Simulation summary

compound  space group  system  method  formation energy from the elements [eV/atom]
Ba3Os2O9  R-3m  -  PBE  -1.9
AgCu2NbSe4  I-42m  -  vdW-DF-cx  -0.4
Ca2CrOsO6  P21/m  -  r2SCAN  -2.4
Th4Ir4Pd3Pt  Pmmm  -  r2SCAN  -1.0
AlGeSiAs3  R3m  spin-restricted  r2SCAN  -0.2
LaRhIn  P-62m  no spin  r2SCAN  -0.8
KMgInSb2  P2/m  -  HSEsol  -0.5
YFe3Co2  Imm2  -  r2SCAN  0.0
LiSc2SbO6  P2_1/c  -  r2SCAN  -2.8
baddeleyite-type scandium oxyfluoride  -  -  r2SCAN  -4.1
YNi2B2  C2/c  -  PBE  -0.6
YB3O6  P1  -  r2SCAN  -2.9